DFT results

When GaCrV2O6 (R3) (start: r²SCAN) is calculated with DFT (r²SCAN), the starting DFT (r2SCAN) gap for G0W0 is 0.38 eV. When rhombohedral CrFeO6Rh2 (R3) (start: r²SCAN) is calculated with DFT (r²SCAN), the starting DFT (r2SCAN) gap for G0W0 is 0.79 eV. When Sr2MnHfO6 (I4/m) is calculated with DFT (r²SCAN), the starting DFT (r2SCAN) gap for G0W0 is 2.44 eV. We ran DFT (r²SCAN) on orthorhombic chromium(II) orthosilicate (Fddd) and found that its starting DFT (r2SCAN) gap for G0W0 is 2.26 eV. When 2H-barium manganite (P6_3/mmc) (start: r²SCAN) is calculated with DFT (r²SCAN), the starting DFT (r2SCAN) gap for G0W0 is 2.68 eV. We ran DFT (r²SCAN) on infinite-layer FeO2Sr (start: r²SCAN) and found that its starting DFT (r2SCAN) gap for G0W0 is 0.52 eV.